Calculated properties

Li2WO4 (dilithium tungstate) [R-3, no. 148], at T = 600 K; r²SCAN; 50% thermal conductivity accumulation frequency 35 1/cm; 90% thermal conductivity accumulation frequency 92 1/cm